Calculated properties

In the lab, Al2Si2O5(OH)4 (Cc) shows a refractive index of 1.56 (dickite, at 589 nm, single listed value) and a size of the birefringence of 0.006 (nacrite).
Task: estimate the r²SCAN+rVV10 shifted to the HSE06 gap result for Al2Si2O5(OH)4 (Cc).
Answer: refractive index in the long-wavelength limit 1.55, clamped-ion dielectric permittivity ε(∞) 2.41, refractive index at 589 nm 1.56, zero-frequency electronic birefringence Δn(0) 0.019, optical birefringence at 589 nm 0.020 and constringence 90

Task: estimate the r²SCAN+rVV10 result for 2H-VS2.
Answer: mh* (ab plane) 0.72 m0